Task: estimate the r2SCAN+rVV10 result for the reaction N (adatom) + Ge (top layer) → N (top layer) + Ge (adatom) (incorporation of an adatom) on clean Ge(001)-(2×1) (2.56 nm² supercell).
Answer: mean length of the bonds between the nitrogen adatom and neighbouring substrate atoms 1.77 Å